Simulation summary

- Cs3PS3 [R3m], neutral missing Cs atom, 28 atoms per supercell, pure elements as reference: r2SCAN+rVV10 formation energy 2.74 eV
- Sc3Ir3Ge2Si [P31m], neutral Ge vacancy, 27-atom cell, from the pure elements: r²SCAN formation energy 3.39 eV
- BiPdYb [F-43m], neutral native Yb interstitial, 24 atoms per supercell, pure elements as reference: r²SCAN (remark: doubtful) formation energy -0.78 eV
- Ni3PdCo4 [C2/m], neutral missing Pd atom, 32 atoms per supercell, pure elements as reference: PBEsol formation energy 1.41 eV
- Ge3Si2 [C2/c], neutral missing Ge atom (site 3 of 3), Ge-rich limit, 50-atom supercell: LDA (remark: doubtful: it includes the strain energy of another functional's geometry) formation energy 3.55 eV
- FePtPdCu [I-4m2], neutral Pd vacancy, 32-atom cell, from the pure elements: MACE-MPA-0 (machine-learned potential) formation energy 1.65 eV
- AgAu5Si [P4/mmm], neutral missing Si atom, 28 atoms per supercell, pure elements as reference: PBEsol (remark: doubtful) formation energy 0.96 eV
- Ti4TaC5 [I4/m], neutral missing C atom (next to 2 Ta and 4 Ti), 30 atoms per supercell, pure elements as reference: HSE06 (remark: doubtful: it includes the strain energy of another functional's geometry) formation energy 0.87 eV
- Zr3CN [R3m], neutral Zr vacancy (next to 3 C and 3 N), 35-atom cell, from the pure elements: SevenNet-l3i5 (machine-learned potential) formation energy 4.87 eV
- Co5RuWNb [Pmm2], neutral W-on-Nb antisite defect, 32 atoms per supercell, pure elements as reference: HSE06 (remark: doubtful: it includes the strain energy of another functional's geometry) formation energy 1.06 eV
- Al4Mo9Nb3 [P-4m2], neutral missing Mo atom (site 3 of 3), 32 atoms per supercell, pure elements as reference: HSE06 (remark: doubtful: it includes the strain energy of another functional's geometry) formation energy 3.37 eV
- PtCs2SSe [Imm2], neutral missing Pt atom, 35 atoms per supercell, pure elements as reference: MS-PBEl (remark: doubtful: it includes the strain energy of another functional's geometry) formation energy 2.25 eV